DFT results

r²SCAN run on trigonal Li3Ni4Sn2 (0001) surface in P-3m1, No. 164 finished: WF = 2.65 eV
r²SCAN run on Pd2AgAl in Fm-3m, (110) surface finished: WF = 4.64 eV
r²SCAN run on tetragonal Ca5Ni2Sb (112) surface in I4/mcm, No. 140, nonmagnetic calculation finished: WF = 2.54 eV
r²SCAN run on Sr2Pd2In in C2/c, (11-1) surface finished: WF = 2.94 eV
r²SCAN run on monoclinic Ti5Nb2Mo5 (310) surface in C2/m, No. 12 finished: WF = 3.96 eV
r²SCAN run on tetragonal Nb4ZnSi (100) surface in P4/mcc, No. 124 finished: WF = 4.05 eV
r²SCAN run on orthorhombic NbPtGe (012) surface in Pnma, No. 62 finished: WF = 4.52 eV
r²SCAN run on tetragonal YB4 (201) surface in P4/mbm, No. 127 finished: WF = 3.63 eV; vs expt.: YB4 (phase not stated): work function = 3.2 eV (1530 to 1890 K, Richardson value, powder cathode on Ta after conditioning, thermionic emission)